First-principles data

formula & symmetry & case & method & remark & result & observed \\
\hline
β-N4Si3 & - & interstitial tin (Sn(i)) diffusion, neutral charge state & r²SCAN & - & migration barrier (along [0 0 1]) 0.10 eV & - \\
Ni & Fm-3m & Pt migration by the vacancy mechanism, fcc, on Ni's site, paired with a vacancy of Ni & r²SCAN & - & migration barrier (in all three dimensions) 1.54 eV; top of the highest hop in which the guest moves 1.54 eV; activation energy of diffusion 2.91 eV; vacancy formation energy 1.52 eV; solute-vacancy binding energy (positive if they attract) 0.15 eV & Ni (Fm-3m): activation energy of diffusion = 287 kJ/mol (for Pt, dilute) \\
orthorhombic barium niobium oxide BaNb2O6 & Pbam, no. 55 & vacancy-mediated barium self-diffusion, ion charge: 2, path: the easiest & HSE06 on a learned potential's paths & - & migration barrier 2.96 eV & - \\
ZnSe & - & Sb migration by the interstitial mechanism, zinc-blende, charge +1 & r²SCAN & this method missed its lab check & migration barrier (in all three dimensions) 0.54 eV & - \\
3C-CSi & - & interstitial sulfur (S(i)) diffusion, neutral charge state & RPA+ on HSE06's orbitals & r2SCAN's barrier changed by +0.32 eV from the smaller supercell to the larger, so it may not be converged in the cell's size; this method missed its lab check & migration barrier (in all three dimensions) 1.38 eV & - \\
monoclinic HfO2 & - & interstitial cobalt (Co(i)) diffusion, neutral charge state, unpaired electrons: 1 & r²SCAN & this method missed its lab check & migration barrier (within the (1 0 0) plane) 2.13 eV & - \\
ZrSiO4 & - & Li migration by the interstitial mechanism, zircon-type, charge +1 & RPA+ on HSE06's orbitals & this method missed its lab check & migration barrier (along [0 0 1]) 0.07 eV & - \\
AlAs & - & Ta migration by the interstitial mechanism, zinc-blende, charge +2, unpaired electrons: 3 & r²SCAN & If the spin changes on the way, to 1 unpaired electrons, the barrier in r2SCAN could be as low as 2.27 eV; If the spin changes on the way, to 1 unpaired electrons, the barrier in HSE06 could be as low as 2.34 eV & migration barrier (in all three dimensions) 2.45 eV & - \\
ordered zinc-blende In0.5Ga0.5As & - & interstitial lanthanum (La(i)) diffusion, 3+ charge state & HSE06 & - & migration barrier (within the (0 0 1) plane) 0.84 eV & - \\
fluorite-type CaF2 & - & V(Ca)-mediated Li(Ca) diffusion, 3- charge state & HSE06 & The guest and the vacancy have formal charges of one sign, so they may repel, and be kept together only by the definition & migration barrier (in all three dimensions) 1.66 eV & - \\
zinc oxide ZnO & - & V(Zn)-mediated Cu(Zn) diffusion, 2- charge state, unpaired electrons: 1 & r²SCAN & - & migration barrier (within the (0 0 1) plane) 1.08 eV; top of the highest hop in which the guest moves 1.04 eV; upper bound on the migration barrier (in all three dimensions) 1.16 eV & - \\
gallium nitride GaN & - & interstitial zinc (Zn(i)) diffusion, 2+ charge state & RPA+ on r2SCAN's orbitals & this method missed its lab check & migration barrier (within the (0 0 1) plane) 1.23 eV & - \\
TiO2 & I41/amd & Ru migration by the interstitial mechanism, anatase, charge +2 & HSE06 & - & migration barrier (in all three dimensions) 1.70 eV & - \\
monoclinic Ba2F4O3W & Cc, no. 9 & vacancy-mediated fluorine self-diffusion, ion charge: -1, path: the easiest & HSE06 on a learned potential's paths & - & migration barrier 0.38 eV & - \\
SiO2 & - & Li migration by the interstitial mechanism, α-quartz, charge +1 & RPA+ on HSE06's orbitals & this method missed its lab check & migration barrier (along [0 0 1]) 0.15 eV & - \\
In2O3 & Ia-3 & F migration by the interstitial mechanism, bixbyite, charge -1 & r²SCAN & - & migration barrier (in all three dimensions) 1.77 eV & - \\
aluminum nitride AlN & - & interstitial gallium (Ga(i)) diffusion, 3+ charge state & HSE06 & this method missed its lab check & migration barrier (within the (0 0 1) plane) 1.45 eV & - \\
Cu2InGaTe4 & I-42m & Cu migration by the interstitial mechanism, charge: 1, path: the easiest & HSE06 on a learned potential's paths & - & migration barrier 0.23 eV & - \\
BN & F-43m & Ru migration by the interstitial mechanism, zinc-blende, charge +1, unpaired electrons: 1 & HSE06 & - & migration barrier (in all three dimensions) 2.35 eV & - \\
bulk 2H-Se2W & - & interstitial manganese (Mn(i)) diffusion, 2+ charge state, unpaired electrons: 5 & RPA+ on HSE06's orbitals & this method missed its lab check & migration barrier (within the (0 0 1) plane) 0.87 eV & - \\
hexagonal La2O3 & - & interstitial silver (Ag(i)) diffusion, 1+ charge state & r²SCAN & this method missed its lab check & migration barrier (within the (0 0 1) plane) 0.85 eV & - \\
orthorhombic Ba2Nb2O10Te & Pbca, no. 61 & interstitial barium (Ba(i)) diffusion, ion charge: 2, path: the easiest & HSE06 on a learned potential's paths & - & migration barrier 1.23 eV & - \\
γ-Ca2GeO4 & - & vacancy-mediated calcium self-diffusion, ion charge: 2, path: the easiest & HSE06 on a learned potential's paths & - & migration barrier 1.03 eV & - \\
indium phosphide InP & - & interstitial carbon (C(i)) diffusion, 2+ charge state & CCSD(T) embedded in RPA+ & - & migration barrier (in all three dimensions) 1.37 eV & - \\
GaAs & - & P migration by the interstitial mechanism, zinc-blende, charge +1 & HSE06 & - & migration barrier (in all three dimensions) 0.72 eV & - \\
rock-salt CTa & - & interstitial oxygen (O(i)) diffusion & r²SCAN & - & migration barrier (in all three dimensions) 0.95 eV & - \\
GaP & - & Ti migration by the interstitial mechanism, zinc-blende, charge +1, unpaired electrons: 3 & r²SCAN & - & migration barrier (in all three dimensions) 1.77 eV & - \\
CdTe & F-43m & Sb migration by the interstitial mechanism, zinc-blende, charge +1 & r²SCAN & The search reached its limit of time before it had tried every likely hop, so a lower path is likelier than usual & migration barrier (in all three dimensions) 0.55 eV & - \\
rhombohedral CMgN2 & R-3m, no. 166 & vacancy-mediated magnesium self-diffusion, ion charge: 2, path: the easiest & HSE06 on a learned potential's paths & - & migration barrier 1.23 eV & - \\
rhombohedral AlLaO3 & - & interstitial ruthenium (Ru(i)) diffusion, 1+ charge state, unpaired electrons: 1 & HSE06 & - & migration barrier (in all three dimensions) 2.34 eV & - \\
diamond-cubic C & - & interstitial boron (B(i)) diffusion, 1- charge state, unpaired electrons: 2 & HSE06 & - & migration barrier (in all three dimensions) 4.07 eV & - \\
rhombohedral LiO3Ta & - & interstitial silver (Ag(i)) diffusion, 1+ charge state & RPA+ on r2SCAN's orbitals & this method missed its lab check & migration barrier (in all three dimensions) 2.05 eV & - \\